At the the study of adsorption in HSE06 (starting from r2SCAN's structures) level, the (111) surface of Co2Te3O8 (C2/c) shows a H2O adsorption energy (HSE06) of -0.75 eV, a NH3 adsorption energy (HSE06) of -0.84 eV and an E_ads(H2O) − E_ads(NH3) (HSE06) of 0.09 eV.
At the r2SCAN level, a (0 4 1)-oriented surface of SmNiZn2 (Cmcm, #63) (no spin) shows a surface energy γ of 1.28 J m⁻².
At the r2SCAN level, ScTa2Al4 (I4/mmm) shows a r2SCAN resistivity of a square wire of width 8 nm at room temperature of 30.7 uOhm cm.
According to r2SCAN+rVV10, Hg2As3Br (C2/c, #15) has a density of 7.68 g/cm3, an energy relative to the most stable decomposition products of -33 meV/atom and a cohesive energy of 2.22 eV atom⁻¹.